First-principles data

V_O with 2 N substituting for 2 adjacent O, near the amorphous SiO2/amorphous InGaZnO4 interface, 1.2 Å into the amorphous InGaZnO4 from interface 2 | HSE (remark: one site in one model; this method missed its lab check) | a_iso (14N, atom with the most spin, q = +1) 34.6 MHz
O vacancy with added NH near the interface of amorphous HfO2 on amorphous In2O3, 1.3 Å into the amorphous In2O3 from interface 1 | HSE (remark: one site in one model; the passivant doesn't stay bonded at the defect; its depth differs with its charge; this method missed its lab check) | a_iso (14N, atom with the most spin, q = +3) 22.0 MHz
an O vacancy with 2 N in place of 2 O beside it near the interface of amorphous Al2O3 on amorphous InGaZnO4, 1.5 Å into the amorphous InGaZnO4 from interface 1 | HSE (remark: one site in one model; this method missed its lab check) | a_iso (14N, atom with the most spin, q = +1) 30.4 MHz
an O vacancy with added N near the interface of amorphous HfO2 on amorphous In3GaZn2O8, 0.0 Å into the amorphous HfO2 from interface 2 | HSE (remark: one site in one model; this method missed its lab check) | a_iso (14N, atom with the most spin, q = +4) 27.9 MHz
O vacancy–N complex near the amorphous Al2O3/bixbyite In2O3(001) interface, 0.0 Å into the bixbyite In2O3 from interface 1 | HSE (remark: one site in one model; this method missed its lab check) | a_iso (14N, atom with the most spin, q = +2) 36.5 MHz
an O vacancy with 2 N in place of 2 O beside it near the interface of amorphous Al2O3 on amorphous InGa3Zn2O8, 0.7 Å into the amorphous Al2O3 from interface 1 | HSE (remark: one site in one model; this method missed its lab check) | a_iso (14N, atom with the most spin, q = +1) 25.5 MHz
an O vacancy with added N near the interface of amorphous Al2O3 on amorphous In3GaZn2O8, 6.7 Å into the amorphous In3GaZn2O8 from interface 2 | HSE (remark: one site in one model; this method missed its lab check) | a_iso (14N, atom with the most spin, q = 0) 24.1 MHz